Simulation summary

With optB88-vdW//rev-vdW-DF2, we obtain for the reaction SiH2OC(CH3)(CHC(CH3)(O))* → acac* + SiH2* on Pt(111) (acac: acetylacetonate) (remark: the same calculation in rev-vdW-DF2 missed its lab check) an energy barrier for the surface reaction from the adsorbed initial state of 0.76 eV.